First-principles data

At the RPBE on r2SCAN geometries level, a Pt substitutional on Zr in orthorhombic ZrSi2 [Cmcm, #63] (rich limits set by the pure elements or spontaneous vacancies, ignoring other compounds) (remark: not checked against measurements) shows a Pt impurity formation energy in the Zr-rich limit, referenced to bulk Pt of 2.07 eV and a Pt impurity formation energy in the Si-rich limit, referenced to bulk Pt of 0.41 eV. According to RPBE on r2SCAN geometries, a Ca substitutional on Si in orthorhombic Ni2Si [Pnma, #62] (remark: not checked against measurements) has a dissolution energy of Ca with elemental bulk Ca and Si as reference states of 2.64 eV. At the optB86b-vdW on r2SCAN geometries level, a Bi substitutional on Si in tetragonal MoSi2 [I4/mmm, #139] (remark: not checked against measurements; may not be converged with the cell's size) shows a dissolution energy of Bi with elemental bulk Bi and Si as reference states of 3.78 eV. According to RPBE on r2SCAN geometries, an Au substitutional on Nb in hexagonal NbSi2 [P6222, #180] (rich limits set by the pure elements or spontaneous vacancies, ignoring other compounds) (remark: not checked against measurements) has an Au impurity formation energy in the Nb-rich limit, referenced to bulk Au of 3.43 eV and an Au impurity formation energy in the Si-rich limit, referenced to bulk Au of 1.85 eV. At the RPBE on r2SCAN geometries level, a Ta substitutional on Al in cubic Mo3Al [Pm-3n, #223] (rich limits set by the pure elements or spontaneous vacancies, ignoring other compounds) (remark: not checked against measurements) shows a Ta impurity formation energy in the Mo-rich limit, referenced to bulk Ta of 0.37 eV and a Ta impurity formation energy in the Al-rich limit, referenced to bulk Ta of 1.29 eV. At the r²SCAN level, a Sb substitutional on Ti in hexagonal Ti3SiC2 [P63/mmc, #194] (the lowest of the inequivalent sites) (remark: not checked against measurements) shows a dissolution energy of Sb with elemental bulk Sb and Ti as reference states of 5.82 eV. According to PBEsol on r2SCAN geometries, Pt on Si's site in IrSi [Pnma] (rich limits set by the pure elements or spontaneous vacancies, ignoring other compounds) (remark: not checked against measurements) has a Pt impurity formation energy in the Ir-rich limit, referenced to bulk Pt of 1.55 eV and a Pt impurity formation energy in the Si-rich limit, referenced to bulk Pt of 3.00 eV. At the DD-PBE0 on r2SCAN geometries level, an added Ir atom in a-La2Hf2O7 (charge 0, mean over cells' lowest sites) (remark: not checked against measurements; a learned potential made the glass) shows a solution energy referenced to the isolated Ir atom of -3.32 eV. According to PBEsol on rescaled r2SCAN geometries, an interstitial I atom in tetragonal TiAl3 [I4/mmm, #139] (most stable site, I takes a site of Al and pushes that atom out, I next to 4 Ti and 8 Al, host Al displaced off the lattice sites, I taken from I2 gas) (remark: not checked against measurements; the lowest interstitial has a host atom off its site, which may take a high barrier to reach; a lower, broken-up form of the interstitial isn't counted) has a heat of solution without zero-point correction of 4.53 eV and a ΔE_sol (with r2SCAN ZPE correction) of 4.55 eV. According to RPBE on r2SCAN geometries, interstitial Os in ZrB2 [P6/mmm] (remark: not checked against measurements; may not be converged with the cell's size; it pushes an atom of B off its site) has a solution energy of Os relative to bulk Os of 9.07 eV. At the PBE0-D3(BJ) on r2SCAN+rVV10 geometries level, one H2 molecule in non-crystalline Zr2Al2O7 (at one cell's lowest site, centred 2.38 Å from the nearest atom of the undisturbed glass, closest contact H to O 2.11 Å) (remark: not checked against measurements; a learned potential made the glass; for the intact gas, which may also react with the glass) shows an E_sol (vs. free gas, < 0 if bound) of 0.04 eV. At the r2SCAN on r2SCAN+rVV10 geometries level, one Cl2 molecule in non-crystalline GeSe2 (at one cell's lowest site, centred 3.14 Å from the nearest atom of the undisturbed glass, closest contact Cl to Se 2.93 Å) (remark: not checked against measurements; a learned potential made the glass; for the intact gas, which may also react with the glass) shows an E_sol (vs. free gas, < 0 if bound) of -0.25 eV.